DFT results

HSE predicts that Y_Zr-Y_Hf in monoclinic ordered Hf0.5Zr0.5O2 (Pc, no. 7) (modeled as an ordered alloy) has a metastable (0/−1) defect level above the top of the valence band of 1.12 eV, a metastable (0/−1) defect level below the bottom of the conduction band of 4.46 eV, a metastable (−1/−2) defect level above the top of the valence band of 0.71 eV and a metastable (−1/−2) defect level below the bottom of the conduction band of 4.87 eV. HSE predicts that Co_i in AlN has a (0/−1) defect level above the top of the valence band of 4.91 eV and a (0/−1) defect level below the bottom of the conduction band of 0.69 eV. r2SCAN with HSE06 band edges predicts that V_Cd in triclinic Cd2B2O5 (P-1, no. 2) (lattice site 2i, frac. coords [0.23, 0.35, 0.09]) (remark: further charges may be stable) has an unpaired-spin count for q = +2 of 0.00, an unpaired-spin count for q = 0 of 0.00, an unpaired-spin count for q = -1 of 1 and an unpaired-spin count for q = -2 of 0.00. r²SCAN gives the monoclinic Sc8RhPd2(010) surface (C2/m, no. 12) (Sc8RhPd2 termination above Sc8RhPd2) a γ_surf of 1.4 J/m². r2SCAN+rVV10 predicts that the vacancy-ordered double perovskite Rb2TeI6(101) surface (P4/mnc, no. 128) (I termination above RbI, from the bulk band edges) has an IP of 5.9 eV. r2SCAN+rVV10 with HSE06 band edges predicts that V_Se in orthorhombic BiSbSe3 (Pnma, no. 62) (4c site (0.21, 0.25, 0.3), most favorable growth conditions for this defect) (remark: further charges may be stable) has a formation energy in the +2 charge state with the Fermi level at the valence band maximum of -0.89 eV and a formation energy in the 0 charge state with the Fermi level at the valence band maximum of 1.19 eV. r²SCAN gives the orthorhombic PrNi2In(100) surface (Pmma, no. 51) (half a plane of Ni termination above PrNiIn) an outward relaxation of surface Ni atoms relative to the slab center of -0.45 angstrom. r²SCAN predicts that the (100) surface of Ti4N (Cmmm) (ending in Ti over Ti2N) has a γ_surf of 2.6 J/m². r2SCAN with HSE06 band edges gives Ba vacancy in Ba3Ca2Si2N6 (C2/c) (site 8f at 0.06 0.24 0.99) (remark: further charges may be stable) a zero-phonon line energy E_ZPL for capture of an electron by the defect with charge -1 of 1.87 eV, a d_FC (electron capture, initial charge state -1) of 0.61 eV, a mean phonon energy E_ph for capture of an electron by the -1 charge state of 59 meV, a Huang–Rhys factor S (lower bound, electron capture, q = -1) of 10.3, a classical CC-diagram barrier to nonradiative electron trapping by a defect of charge -1 of 0.66 eV and an E_em (radiative e⁻ capture, initial charge -1) of 1.26 eV. HSE gives CaSb2O4 (C2/m) a computed monolayer band gap of 4.15 eV. HSE predicts that F_i-Nb_Zr in monoclinic ZrO2 (P21/c, no. 14) (remark: Nb_Zr–F_i(+2) can rearrange into a lower defect; Nb_Zr–F_i(+2) is lower with its parts further apart; Nb_Zr–F_i can rearrange into a lower defect; the host may rearrange around Nb_Zr–F_i(+2)) has a (+2/+1) defect level above the top of the valence band of 0.38 eV and a (+2/+1) defect level below the bottom of the conduction band of 4.83 eV. HSE gives triclinic AgV2F12 (P-1, no. 2) a computed monolayer band gap of 3.03 eV. r2SCAN+rVV10 gives the (112) surface of Ba5Sb3F (I4/mcm) (ending in half a plane of Ba2F2 over Ba) an azimuthally averaged tensile surface stress of 0.4 N/m. HSE gives the (110) surface of Zn2InTaN4 (Pmn21) (ending in In over N, from the bulk band edges) an IP of 5.8 eV. r2SCAN+rVV10 with HSE06 band edges predicts that S on As's site in zinc-blende InAs (F-43m) (in the growth that favours it most) (remark: further charges may be stable) has a midgap formation energy of -0.13 eV. r2SCAN+U predicts that the (100) surface of Ca2NbMoO6 (C2/m) (ending in 2 O over NbMo and, on the other side, ending in Ca2O2 over 2 O) has a filled surface-state position with respect to the VB maximum of 0.16 eV and a half the trace of the mean surface stress tensor (tensile positive) of 0.9 N/m.